Computed values

C12H10Cu3I3N6 in P-1, triclinic
functional: r2SCAN+rVV10
formation energy from the elements: 0.0 eV atom⁻¹